First-principles data

Cu(OH)⁺ + OH + 2e⁻ channel in electron ionization of gas-phase Cu(OH)2
functional: ωB97M-V//ωB97X-D3(BJ)
remark: not checked against measurements
minimum energy thermochemically required for the reaction at 0 K: 12.15 eV

the gas-phase dissociative ionization e⁻ + NCO → CO + N⁺ + 2 e⁻, parent molecule: the neutral radical of the isocyanato ligand
functional: r2SCAN-D4//ωB97X-D3(BJ)
remark: not checked against measurements
minimum energy thermochemically required for the reaction at 0 K: 17.68 eV

gas-phase dissociative electron attachment e⁻ + MeC≡CMe → CH3CC⁻ + CH3, parent molecule: 2-butyne
functional: ωB97M-V//ωB97X-D3(BJ)
remark: not checked against measurements
minimum energy thermochemically required for the reaction at 0 K: 2.64 eV

gas-phase ion-pair formation e⁻ + AlH(NEtMe) → AlH⁻ + NEtMe⁺ (rearranged) + e⁻
functional: B2GP-PLYP-D3(BJ)//ωB97X-D3(BJ)
remark: not checked against measurements
minimum energy thermochemically required for the reaction at 0 K: 7.56 eV

gas-phase dissociative ionization e⁻ + BMe2(OSiMe3) → BMe2⁺ + OSiMe3 + 2 e⁻
functional: B2GP-PLYP-D3(BJ)//ωB97X-D3(BJ)
remark: not checked against measurements
minimum energy thermochemically required for the reaction at 0 K: 12.44 eV

the gas-phase dissociative ionization e⁻ + LaF3 → LaF2 + F⁺ + 2 e⁻
functional: ωB97M-V//ωB97X-D3(BJ)
remark: not checked against measurements
minimum energy thermochemically required for the reaction at 0 K: 24.17 eV

dissociative attachment process e + CHFI → I⁻ + CHF in the gas phase
functional: r2SCAN-D4//ωB97X-D3(BJ)
remark: not checked against measurements
minimum energy thermochemically required for the reaction at 0 K: -0.58 eV

gas-phase dissociative ionization e⁻ + SiF2(SMe) → SiF(SMe) + F⁺ + 2 e⁻
functional: PBE0-D3(BJ)//ωB97X-D3(BJ)
remark: not checked against measurements
minimum energy thermochemically required for the reaction at 0 K: 22.05 eV

I atom elimination from ZnBrI upon gas-phase electron capture to leave the ZnBr⁻ anion
functional: PBE0-D3(BJ)//ωB97X-D3(BJ)
remark: not checked against measurements
minimum energy thermochemically required for the reaction at 0 K: 1.07 eV

gas-phase dissociative ionization e⁻ + CH2SiMe3 → CH3Si(CH)(CH3)2⁺ (rearranged) + H + 2 e⁻, parent molecule: trimethylsilylmethyl radical
functional: PBE0-D3(BJ)//ωB97X-D3(BJ)
remark: not checked against measurements
minimum energy thermochemically required for the reaction at 0 K: 9.96 eV

gas-phase DEA channel CF3CHFCHF2 + e⁻ → CF3CHF⁻ + CHF2, parent molecule: 1,1,1,2,3,3-hexafluoropropane
functional: ωB97M-V//ωB97X-D3(BJ)
remark: not checked against measurements
minimum energy thermochemically required for the reaction at 0 K: 2.40 eV

dissociative attachment process e + GeHCl → H⁻ + GeCl in the gas phase
functional: ωB97M-V//ωB97X-D3(BJ)
remark: not checked against measurements
minimum energy thermochemically required for the reaction at 0 K: 2.01 eV

electron-induced heterolytic cleavage NHBr2 → NHBr⁺ + Br⁻ in the gas phase
functional: PBE0-D3(BJ)//ωB97X-D3(BJ)
remark: not checked against measurements; a ground state's spin is unsure
minimum energy thermochemically required for the reaction at 0 K: 8.44 eV

the gas-phase ion-pair formation e⁻ + Ga(O)H → GaH⁺ + O⁻ + e⁻
functional: B2GP-PLYP-D3(BJ)//ωB97X-D3(BJ)
remark: not checked against measurements
minimum energy thermochemically required for the reaction at 0 K: 11.43 eV

gas-phase dissociative ionization e⁻ + CoCl2(NMe3) → CoCl(NMe3) + Cl⁺ + 2 e⁻
functional: PBE0-D3(BJ)//ωB97X-D3(BJ)
remark: not checked against measurements
minimum energy thermochemically required for the reaction at 0 K: 16.82 eV

gas-phase dissociative ionization e⁻ + Mo(NtBu)(OH)2 → Mo(NtBu)(OH)⁺ + OH + 2 e⁻
functional: PBE0-D3(BJ)//ωB97X-D3(BJ)
remark: not checked against measurements; a ground state's spin is unsure
minimum energy thermochemically required for the reaction at 0 K: 10.96 eV